Calculated properties

AgCdGaTe3 (space group C2221, #20), (010) face / r²SCAN+rVV10 / surface energy 0.42 J/m²
CdGaSbS (space group R3m, #160), (01-18) face / r²SCAN+rVV10 / surface energy 0.61 J/m²